Relaxed structures from a DFT study of Ni on Si's site at the Frank partial of vacancy type in Si (Fd-3m)

They can include metastable forms and reference structures, such as a clean host or a free molecule. Learned potentials proposed many of the starting structures, and made any amorphous part.

The defect in the dipole's cell (NiSi615), relaxed in r2SCAN:
616
Lattice="21.269 -20.057 -2.2998 19.0102 20.057 1.6686 0 0 15.3992" pbc="T T T"
Si 34.005 -6.045 -0.559
Si 33.988 -3.644 -0.562
Si 36.225 -2.79 -0.586
Si 36.169 -0.395 -0.598
Si 31.832 -7.052 -0.523
Si 29.476 -3.219 -0.498
Si 22.982 -13.4 -0.356
Si 23.016 -11.051 -0.364
Si 29.708 -10.613 -0.44
Si 25.244 -10.192 -0.394
Si 25.271 -7.841 -0.397
Si 20.757 -7.289 -0.363
Si 27.455 -6.871 -0.434
Si 20.763 -4.98 -0.368
Si 27.458 -4.52 -0.407
Si 16.362 -4.16 -0.355
Si 22.971 -4.209 -0.376
Si 18.652 -1.135 -0.394
Si 18.406 -17.282 -0.32
Si 20.686 -16.533 -0.334
Si 20.724 -14.183 -0.332
Si 16.187 -13.301 -0.289
Si 16.207 -10.939 -0.289
Si 18.489 -10.329 -0.326
Si 18.515 -8.009 -0.34
Si 14.03 -6.864 -0.294
Si 14.052 -4.531 -0.335
Si 22.912 -1.922 -0.347
Si 25.065 -1.139 -0.284
Si 11.767 -9.691 -0.188
Si 11.738 -7.306 -0.161
Si 29.079 -0.821 -0.169
Si 24.989 1.133 -0.248
Si 7.357 -6.044 -0.081
Si 7.389 -3.629 -0.039
Si 9.662 -2.88 -0.046
Si 0.532 0.386 0.038
Si 27.268 1.382 0.019
Si 2.79 -0.385 0.054
Si 7.308 0.435 0.136
Si 9.55 -0.349 0.245
Si 13.213 -1.36 1.261
Si 32.744 -0.439 1.344
Si 39.648 -0.384 1.319
Si 37.385 0.39 1.305
Si 30.502 0.515 1.288
Si 30.693 -6.344 1.417
Si 30.676 -3.914 1.418
Si 32.837 -2.878 1.369
Si 15.494 -1.135 1.411
Si 30.617 3.001 1.401
Si 32.884 3.7 1.396
Si 32.924 6.113 1.425
Si 26.362 -13.273 1.542
Si 26.389 -10.9 1.529
Si 28.572 -9.907 1.494
Si 28.597 -7.523 1.492
Si 24.136 -7.143 1.536
Si 24.153 -4.813 1.545
Si 26.331 -3.837 1.522
Si 19.698 -1.915 1.525
Si 15.471 1.13 1.51
Si 28.562 7.384 1.495
Si 28.528 9.767 1.523
Si 21.84 -17.294 1.588
Si 24.104 -16.5 1.577
Si 17.31 -14.121 1.627
Si 24.13 -14.138 1.567
Si 19.588 -13.424 1.598
Si 19.623 -11.083 1.594
Si 21.878 -10.319 1.566
Si 15.12 -10.074 1.644
Si 21.909 -7.985 1.559
Si 15.122 -7.73 1.625
Si 17.415 -7.228 1.587
Si 17.445 -4.931 1.569
Si 19.669 -4.219 1.558
Si 12.978 -3.643 1.588
Si 26.45 -1.518 1.565
Si 21.859 -1.156 1.565
Si 21.827 1.145 1.628
Si 17.584 1.946 1.579
Si 23.997 4.167 1.621
Si 26.295 4.564 1.625
Si 19.583 5.001 1.648
Si 26.283 6.903 1.6
Si 21.799 8.036 1.639
Si 21.804 10.356 1.646
Si 24.084 10.985 1.613
Si 24.092 13.347 1.628
Si 12.846 -10.617 1.72
Ni 28.155 0.057 1.693
Si 23.996 1.885 1.684
Si 17.382 4.224 1.664
Si 12.783 4.412 1.734
Si 19.56 7.308 1.665
Si 14.994 7.801 1.712
Si 15.018 10.162 1.723
Si 17.246 11.039 1.69
Si 17.265 13.393 1.697
Si 19.522 14.184 1.671
Si 19.541 16.535 1.684
Si 21.817 17.289 1.67
Si 8.416 -6.981 1.827
Si 10.663 -6.353 1.789
Si 10.67 -3.936 1.836
Si 12.804 6.79 1.755
Si 10.552 10.594 1.783
Si 3.964 -3.55 1.918
Si 6.238 -2.8 1.903
Si 10.699 3.137 1.933
Si 6.223 3.65 1.94
Si 6.234 6.042 1.914
Si 8.416 7.04 1.881
Si 6.183 -0.389 2.035
Si 3.938 0.402 1.99
Si 3.982 2.793 1.952
Si 10.576 0.672 2.229
Si 12.634 -0.114 3.129
Si 29.55 -0.7 3.238
Si 36.257 -0.397 3.224
Si 34.012 0.404 3.208
Si 31.849 -7.074 3.329
Si 34.019 -6.057 3.287
Si 34.014 -3.659 3.277
Si 36.247 -2.793 3.256
Si 16.509 -1.892 3.35
Si 34.007 2.827 3.303
Si 36.28 3.569 3.284
Si 29.711 -10.619 3.413
Si 27.469 -6.823 3.428
Si 27.495 -4.452 3.436
Si 29.568 -3.171 3.366
Si 18.661 -1.136 3.435
Si 25.073 -1.148 3.441
Si 14.257 1.585 3.428
Si 29.635 4.033 3.361
Si 29.635 6.438 3.4
Si 31.877 7.054 3.365
Si 18.419 -17.278 3.533
Si 20.694 -16.529 3.519
Si 20.731 -14.179 3.519
Si 22.988 -13.394 3.495
Si 23.023 -11.043 3.487
Si 18.486 -10.333 3.524
Si 25.251 -10.178 3.459
Si 18.511 -8.013 3.509
Si 25.285 -7.821 3.457
Si 20.752 -7.292 3.486
Si 20.757 -4.983 3.482
Si 14.053 -4.531 3.514
Si 16.363 -4.159 3.492
Si 22.962 -4.213 3.469
Si 22.919 -1.926 3.471
Si 18.619 1.163 3.493
Si 20.773 1.927 3.535
Si 27.362 3.599 3.532
Si 22.906 4.947 3.541
Si 25.191 7.777 3.524
Si 25.178 10.123 3.527
Si 27.449 10.69 3.464
Si 16.184 -13.31 3.56
Si 16.204 -10.947 3.561
Si 14.03 -6.864 3.555
Si 25.1 1.113 3.577
Si 27.438 1.239 3.579
Si 13.99 3.865 3.632
Si 20.688 4.234 3.56
Si 16.181 4.816 3.6
Si 16.167 7.143 3.626
Si 22.907 7.25 3.553
Si 18.393 7.992 3.595
Si 18.402 10.325 3.607
Si 20.655 11.097 3.576
Si 20.674 13.437 3.588
Si 16.116 14.134 3.626
Si 22.951 14.145 3.56
Si 16.123 16.499 3.628
Si 18.383 17.296 3.612
Si 11.765 -9.693 3.661
Si 11.738 -7.307 3.689
Si 11.665 7.483 3.694
Si 11.696 9.874 3.697
Si 13.873 10.881 3.655
Si 13.889 13.26 3.655
Si 7.355 -6.042 3.768
Si 7.387 -3.627 3.811
Si 9.661 -2.879 3.803
Si 9.559 6.31 3.805
Si 2.789 -0.384 3.902
Si 0.533 0.387 3.884
Si 7.362 2.869 3.868
Si 9.55 3.881 3.852
Si 7.304 0.435 3.988
Si 9.548 -0.348 4.096
Si 30.742 0.363 5.037
Si 13.222 -1.361 5.109
Si 32.959 -0.44 5.131
Si 30.737 -3.935 5.247
Si 32.898 -2.88 5.211
Si 39.663 -0.383 5.174
Si 37.411 0.393 5.162
Si 30.617 2.925 5.24
Si 32.88 3.671 5.243
Si 28.574 -9.903 5.344
Si 28.61 -7.517 5.339
Si 30.718 -6.355 5.265
Si 15.506 -1.135 5.256
Si 32.921 6.093 5.273
Si 28.561 7.381 5.34
Si 21.839 -17.294 5.444
Si 24.103 -16.5 5.43
Si 24.131 -14.137 5.418
Si 19.589 -13.424 5.449
Si 26.362 -13.272 5.393
Si 19.622 -11.084 5.444
Si 26.392 -10.897 5.379
Si 21.876 -10.32 5.416
Si 21.902 -7.987 5.409
Si 17.41 -7.231 5.436
Si 24.128 -7.146 5.386
Si 17.44 -4.933 5.418
Si 24.137 -4.818 5.392
Si 19.662 -4.221 5.406
Si 26.323 -3.867 5.38
Si 12.979 -3.642 5.437
Si 19.694 -1.915 5.359
Si 21.854 -1.156 5.387
Si 15.478 1.13 5.351
Si 21.829 1.145 5.446
Si 17.592 1.945 5.411
Si 26.284 4.548 5.436
Si 26.283 6.892 5.432
Si 28.526 9.765 5.372
Si 17.311 -14.12 5.478
Si 15.115 -10.08 5.493
Si 15.118 -7.735 5.474
Si 26.14 -1.564 5.464
Si 24.002 1.881 5.472
Si 17.383 4.222 5.509
Si 23.987 4.163 5.458
Si 19.583 4.999 5.489
Si 19.56 7.307 5.511
Si 21.798 8.034 5.48
Si 21.803 10.356 5.492
Si 17.246 11.039 5.539
Si 24.081 10.987 5.457
Si 24.09 13.349 5.476
Si 17.267 13.392 5.545
Si 19.523 14.184 5.519
Si 19.542 16.535 5.532
Si 21.818 17.29 5.519
Si 12.84 -10.626 5.568
Si 10.663 -6.352 5.638
Si 12.785 4.412 5.584
Si 12.805 6.79 5.604
Si 14.995 7.8 5.561
Si 15.019 10.161 5.572
Si 10.56 10.579 5.634
Si 8.415 -6.979 5.676
Si 10.671 -3.935 5.685
Si 8.416 7.036 5.733
Si 3.961 -3.549 5.769
Si 6.236 -2.8 5.755
Si 27.741 0.169 5.773
Si 3.928 0.401 5.845
Si 3.98 2.792 5.803
Si 10.7 3.136 5.782
Si 6.221 3.648 5.791
Si 6.234 6.04 5.765
Si 6.177 -0.389 5.888
Si 10.581 0.67 6.079
Si 29.687 -0.678 6.863
Si 12.642 -0.113 6.976
Si 34.027 -6.057 7.141
Si 34.034 -3.66 7.132
Si 29.584 -3.152 7.138
Si 36.262 -2.792 7.111
Si 36.287 -0.396 7.091
Si 34.06 0.409 7.072
Si 36.285 3.571 7.135
Si 31.859 -7.078 7.181
Si 16.517 -1.892 7.199
Si 34.016 2.828 7.153
Si 29.622 4.002 7.19
Si 29.626 6.42 7.24
Si 31.869 7.043 7.21
Si 22.986 -13.394 7.346
Si 23.022 -11.042 7.337
Si 29.713 -10.618 7.261
Si 25.252 -10.174 7.307
Si 25.288 -7.816 7.303
Si 20.742 -7.299 7.336
Si 27.477 -6.815 7.27
Si 20.743 -4.992 7.332
Si 27.512 -4.438 7.28
Si 16.363 -4.158 7.342
Si 22.943 -4.221 7.32
Si 22.794 -1.938 7.35
Si 18.672 -1.137 7.284
Si 18.617 1.163 7.33
Si 14.268 1.585 7.274
Si 27.446 10.693 7.31
Si 18.409 -17.28 7.391
Si 20.689 -16.532 7.372
Si 20.727 -14.18 7.371
Si 16.178 -13.315 7.409
Si 16.199 -10.951 7.411
Si 18.481 -10.338 7.373
Si 18.502 -8.019 7.359
Si 14.03 -6.865 7.404
Si 14.053 -4.531 7.363
Si 24.899 -1.114 7.373
Si 20.769 1.927 7.361
Si 27.322 3.698 7.39
Si 20.679 4.233 7.405
Si 16.184 4.814 7.448
Si 22.894 4.949 7.381
Si 22.903 7.251 7.396
Si 25.186 7.779 7.358
Si 18.395 7.991 7.444
Si 25.176 10.125 7.368
Si 20.655 11.097 7.425
Si 20.672 13.437 7.438
Si 22.95 14.145 7.411
Si 11.764 -9.693 7.508
Si 11.738 -7.306 7.537
Si 24.868 1.152 7.489
Si 13.993 3.865 7.481
Si 16.168 7.142 7.476
Si 11.668 7.479 7.546
Si 18.401 10.325 7.457
Si 13.877 10.878 7.506
Si 13.896 13.257 7.507
Si 16.121 14.133 7.477
Si 16.131 16.497 7.478
Si 18.389 17.296 7.462
Si 7.355 -6.042 7.618
Si 11.701 9.869 7.552
Si 7.387 -3.627 7.661
Si 9.661 -2.879 7.653
Si 27.136 1.405 7.654
Si 7.362 2.868 7.718
Si 9.551 3.879 7.703
Si 9.561 6.307 7.656
Si 2.779 -0.384 7.762
Si 0.518 0.386 7.752
Si 7.306 0.434 7.837
Si 9.551 -0.349 7.945
Si 30.697 0.385 8.802
Si 32.887 -2.865 9.048
Si 13.228 -1.359 8.957
Si 32.915 -0.423 8.961
Si 30.71 -6.333 9.098
Si 30.721 -3.899 9.065
Si 15.512 -1.134 9.106
Si 39.635 -0.383 9.051
Si 37.368 0.392 9.056
Si 30.602 2.933 9.078
Si 32.871 3.669 9.087
Si 32.914 6.09 9.12
Si 26.363 -13.271 9.241
Si 26.393 -10.896 9.227
Si 28.575 -9.901 9.189
Si 28.612 -7.513 9.181
Si 24.124 -7.15 9.231
Si 24.129 -4.822 9.237
Si 26.315 -3.874 9.215
Si 19.662 -1.918 9.237
Si 15.486 1.131 9.2
Si 28.552 7.387 9.179
Si 28.524 9.769 9.216
Si 21.839 -17.294 9.294
Si 24.103 -16.499 9.279
Si 17.299 -14.127 9.329
Si 24.131 -14.137 9.267
Si 19.58 -13.429 9.299
Si 19.617 -11.088 9.294
Si 21.872 -10.324 9.265
Si 15.113 -10.08 9.342
Si 21.898 -7.991 9.257
Si 15.116 -7.736 9.324
Si 17.406 -7.234 9.287
Si 17.435 -4.936 9.269
Si 19.656 -4.224 9.26
Si 12.98 -3.641 9.287
Si 26.083 -1.579 9.31
Si 21.81 -1.15 9.286
Si 21.72 1.149 9.326
Si 17.602 1.944 9.261
Si 23.952 4.197 9.321
Si 26.244 4.61 9.293
Si 19.582 4.998 9.34
Si 26.264 6.938 9.287
Si 21.799 8.033 9.33
Si 21.802 10.355 9.341
Si 24.082 10.985 9.305
Si 24.09 13.347 9.324
Si 12.839 -10.624 9.416
Si 23.853 1.924 9.384
Si 17.383 4.22 9.36
Si 12.787 4.411 9.434
Si 19.561 7.306 9.36
Si 14.997 7.8 9.413
Si 15.019 10.162 9.426
Si 17.247 11.039 9.391
Si 17.265 13.394 9.4
Si 19.521 14.185 9.372
Si 19.538 16.536 9.388
Si 21.815 17.289 9.373
Si 8.417 -6.979 9.525
Si 10.664 -6.351 9.488
Si 10.672 -3.934 9.534
Si 12.807 6.79 9.457
Si 10.564 10.578 9.488
Si 3.962 -3.551 9.62
Si 6.237 -2.801 9.605
Si 27.684 0.127 9.618
Si 10.702 3.135 9.632
Si 6.223 3.648 9.641
Si 6.235 6.041 9.614
Si 8.418 7.036 9.582
Si 6.18 -0.39 9.737
Si 3.932 0.401 9.695
Si 3.981 2.793 9.654
Si 10.585 0.67 9.928
Si 29.656 -0.669 10.639
Si 12.646 -0.112 10.824
Si 31.835 -7.05 11.033
Si 34.008 -6.042 10.996
Si 33.993 -3.64 10.993
Si 29.565 -3.142 10.97
Si 36.229 -2.788 10.971
Si 36.175 -0.393 10.981
Si 33.885 0.403 10.985
Si 33.982 2.824 11.01
Si 36.264 3.562 10.987
Si 29.603 4.035 11.02
Si 29.712 -10.618 11.107
Si 25.286 -7.818 11.148
Si 27.475 -6.82 11.11
Si 27.506 -4.443 11.117
Si 16.503 -1.893 11.06
Si 14.273 1.585 11.124
Si 29.618 6.443 11.081
Si 31.865 7.046 11.057
Si 18.402 -17.282 11.237
Si 20.684 -16.533 11.22
Si 20.725 -14.182 11.219
Si 22.984 -13.396 11.194
Si 23.021 -11.043 11.185
Si 18.48 -10.339 11.223
Si 25.251 -10.177 11.155
Si 18.503 -8.019 11.209
Si 20.744 -7.299 11.186
Si 20.744 -4.992 11.183
Si 14.052 -4.532 11.214
Si 16.361 -4.16 11.195
Si 22.947 -4.223 11.173
Si 22.816 -1.941 11.222
Si 18.653 -1.135 11.159
Si 18.587 1.165 11.205
Si 27.302 3.749 11.22
Si 25.18 7.792 11.226
Si 25.174 10.134 11.225
Si 27.447 10.692 11.16
Si 16.172 -13.315 11.259
Si 16.196 -10.95 11.26
Si 14.029 -6.865 11.254
Si 24.934 -1.12 11.262
Si 24.812 1.146 11.335
Si 20.73 1.934 11.259
Si 13.994 3.864 11.332
Si 20.671 4.24 11.266
Si 16.185 4.813 11.3
Si 22.884 4.965 11.255
Si 16.17 7.141 11.327
Si 22.897 7.264 11.257
Si 18.397 7.989 11.295
Si 18.403 10.323 11.308
Si 20.657 11.094 11.276
Si 20.673 13.435 11.289
Si 16.117 14.136 11.334
Si 22.951 14.142 11.261
Si 16.123 16.502 11.342
Si 18.383 17.297 11.322
Si 11.764 -9.692 11.359
Si 11.737 -7.306 11.388
Si 27.067 1.464 11.42
Si 11.668 7.481 11.399
Si 11.699 9.872 11.408
Si 13.875 10.882 11.361
Si 13.89 13.263 11.367
Si 7.357 -6.044 11.468
Si 7.389 -3.628 11.51
Si 9.663 -2.88 11.503
Si 9.562 6.307 11.505
Si 2.784 -0.385 11.612
Si 0.523 0.386 11.604
Si 7.364 2.868 11.567
Si 9.552 3.879 11.551
Si 7.309 0.434 11.684
Si 9.552 -0.349 11.793
Si 30.317 0.479 12.674
Si 13.217 -1.359 12.81
Si 30.658 -3.866 12.941
Si 32.825 -2.862 12.922
Si 32.646 -0.427 12.908
Si 39.629 -0.384 12.889
Si 37.356 0.389 12.892
Si 30.558 2.993 12.921
Si 32.851 3.675 12.939
Si 28.573 -9.907 13.034
Si 28.599 -7.522 13.028
Si 30.68 -6.313 12.96
Si 15.498 -1.134 12.964
Si 32.904 6.096 12.972
Si 28.555 7.386 13.036
Si 21.839 -17.294 13.139
Si 24.104 -16.5 13.127
Si 24.13 -14.138 13.116
Si 19.581 -13.427 13.147
Si 26.362 -13.273 13.089
Si 19.619 -11.085 13.142
Si 26.39 -10.899 13.075
Si 21.875 -10.321 13.114
Si 21.905 -7.985 13.105
Si 17.411 -7.23 13.137
Si 24.135 -7.143 13.08
Si 17.439 -4.933 13.121
Si 24.147 -4.811 13.086
Si 19.662 -4.222 13.112
Si 26.345 -3.862 13.064
Si 12.978 -3.642 13.137
Si 19.677 -1.917 13.094
Si 15.473 1.13 13.063
Si 17.585 1.946 13.134
Si 26.269 6.929 13.145
Si 28.524 9.769 13.068
Si 17.299 -14.125 13.176
Si 15.117 -10.075 13.193
Si 15.119 -7.732 13.174
Si 26.235 -1.546 13.151
Si 21.831 -1.152 13.151
Si 21.749 1.149 13.193
Si 17.381 4.224 13.216
Si 23.965 4.19 13.175
Si 26.259 4.598 13.171
Si 19.581 5.001 13.202
Si 19.56 7.309 13.216
Si 21.797 8.038 13.191
Si 21.803 10.358 13.196
Si 17.247 11.038 13.241
Si 24.083 10.986 13.163
Si 24.091 13.348 13.178
Si 19.522 14.183 13.223
Si 19.54 16.535 13.239
Si 21.816 17.288 13.223
Si 12.842 -10.617 13.268
Si 10.664 -6.353 13.338
Si 23.891 1.914 13.274
Si 12.787 4.41 13.284
Si 12.807 6.788 13.307
Si 14.997 7.799 13.263
Si 15.019 10.161 13.276
Si 10.554 10.595 13.337
Si 17.265 13.393 13.251
Si 8.417 -6.981 13.377
Si 10.671 -3.936 13.385
Si 27.85 0.296 13.369
Si 8.418 7.037 13.43
Si 3.965 -3.551 13.469
Si 6.239 -2.801 13.454
Si 3.94 0.401 13.541
Si 3.983 2.793 13.502
Si 10.701 3.136 13.483
Si 6.224 3.649 13.489
Si 6.236 6.041 13.463
Si 6.185 -0.39 13.585
Si 10.578 0.672 13.777
Si 12.634 -0.114 14.678
Si 33.873 0.4 14.81
Si 36.26 3.562 14.832
Si 16.502 -1.893 14.909
Si 33.974 2.825 14.857
Si 29.613 4.041 14.9
Si 29.626 6.445 14.942
Si 31.871 7.055 14.912
Si 14.257 1.584 14.981
Si 27.449 10.69 15.013
Si 18.604 1.164 15.062
Si 20.753 1.93 15.121
Si 27.326 3.684 15.078
Si 20.683 4.237 15.119
Si 22.9 4.956 15.111
Si 22.903 7.257 15.11
Si 25.189 7.78 15.085
Si 18.394 7.991 15.148
Si 25.178 10.126 15.079
Si 20.656 11.097 15.128
Si 20.675 13.436 15.14
Si 22.952 14.143 15.112
Si 13.991 3.864 15.183
Si 16.181 4.815 15.152
Si 16.168 7.142 15.178
Si 11.666 7.484 15.245
Si 18.403 10.325 15.158
Si 13.872 10.884 15.207
Si 13.884 13.265 15.212
Si 16.113 14.136 15.18
Si 16.116 16.501 15.187
Si 18.378 17.296 15.168
Si 11.695 9.877 15.251
Si 7.364 2.869 15.417
Si 9.551 3.881 15.401
Si 9.56 6.31 15.354
